{"formula": "WMn2", "sg": "P63/mmc", "case": "Co substituting for Mn (site 1 of 2), 4.17% Co", "xc": "r2SCAN", "electronic DOS in a window of about ±0.4 eV centered on the Fermi energy [states/eV per atom]": 1.147}
{"formula": "Mg5Y", "sg": "P4/mmm", "case": "(101)-oriented surface, 13.3 Å film", "xc": "TM", "electronic DOS in a window of about ±0.2 eV centered on the Fermi energy [states/eV per atom]": 0.760}
{"formula": "TiCo2Al2", "sg": "I4/mmm", "case": "lead dopant on an aluminum site (Pb_Al), 1 in 10", "xc": "LDA", "electronic DOS in a window of about ±0.4 eV centered on the Fermi energy [states/eV per atom]": 0.997, "spin polarization around the Fermi energy [%]": -29.13, "total spin magnetic moment of the cell [μB]": 11.99, "largest local spin magnetic moment μ_spin [μB]": 1.195}
{"formula": "Fe2Pt3Ni3", "sg": "Pmmm", "case": "neutral hydrogen in an interstitial position (H_i), 32-atom cell", "xc": "PBEsol", "electronic DOS in a window of about ±0.4 eV centered on the Fermi energy [states/eV per atom]": 0.951, "spin polarization around the Fermi energy [%]": -52.45, "total spin magnetic moment of the cell [μB]": 37.4, "largest local spin magnetic moment μ_spin [μB]": 3.095}
{"formula": "Cs2CuMnCl6", "sg": "I4/mmm", "case": "(100)-oriented surface, 3.6 Å film", "xc": "r2SCAN+rVV10", "ionization energy [eV]": 6.00}
{"formula": "GdCoBC", "sg": "Cc", "xc": "r2SCAN", "remark": "doubtful", "cell volume per atom [Å3/atom]": 13.0}
{"formula": "Co3NiAl4", "sg": "P4/mmm", "xc": "r2SCAN", "lattice parameter a [Å]": 2.840, "lattice parameter c [Å]": 11.37}
{"formula": "Y2RuAgC", "sg": "P4/mmm", "xc": "GAM", "electronic DOS in a window of about ±0.4 eV centered on the Fermi energy [states/eV per atom]": 0.511}
{"formula": "LaAgO", "sg": "P4/nmm", "case": "(100) surface, 12.0 Å film", "xc": "MS0", "remark": "doubtful", "electron work function [eV]": 2.14}
{"formula": "LaNiSiN", "sg": "P4/nmm", "case": "P substituting for N, 1 in 8", "xc": "r2SCAN", "lattice parameter a [Å]": 3.877, "lattice parameter c [Å]": 8.397, "mean distance between the dopant and the closest atom [Å]": 2.190, "relative change in mean atomic volume [%]": 3.443}
{"formula": "Y2RhSi2", "case": "(100)-oriented film, about 13 Å thick (on the ordered crystal's own axes)", "xc": "AM05", "electron work function [eV]": 2.99}
{"formula": "YInV2O8", "sg": "I-4m2", "case": "(100)-oriented surface, 10.5 Å film", "xc": "HSE06", "ionization energy [eV]": 8.39}
{"formula": "Ta8Nb", "sg": "I4/mmm", "case": "(110)-oriented surface, 20.9 Å film", "xc": "r2SCAN", "electronic DOS in a window of about ±0.2 eV centered on the Fermi energy [states/eV per atom]": 1.309}
{"formula": "tellurium dioxide", "sg": "Pmc21", "xc": "evGW@r2SCAN", "median optical transition energy E_med [eV]": 8.364}
{"formula": "Hf3Au2CuAl3", "sg": "P31m", "case": "neutral gold antisite on the aluminum site (Au_Al), 27-atom cell", "xc": "HSE06", "electronic DOS in a window of about ±0.4 eV centered on the Fermi energy [states/eV per atom]": 0.259}
{"formula": "YNi4ZnSn2", "sg": "R-3m", "case": "(11-20)-oriented surface, 4.2 Å film", "xc": "LDA", "electron work function [eV]": 4.29}